Simulation summary

At the DFT (r2SCAN) level, MnSc5Nb6O24 [P-1] shows an E_f of -3.22 eV/atom.